DFT results

Compound, Symmetry, Theory, Result
O2V(B), "C2/m, monoclinic", r²SCAN, net magnetization 0.34 T; magnitude of the spin polarisation P at the Fermi energy 100 %; min(E_non-FM) − EFM 10 meV per magnetic atom
CuGdO3, "R-3c, rhombohedral", r2SCAN+U, net magnetization 0.00 T; min(E_non-FM) − EFM -114 meV per magnetic atom
orthorhombic Co2Si, -, r²SCAN, net magnetization 0.57 T; magnitude of the spin polarisation P at the Fermi energy 29 %; min(E_non-FM) − EFM 16 meV per magnetic atom
KSrMnTaO6, F-43m, r2SCAN+rVV10, net magnetization 0.00 T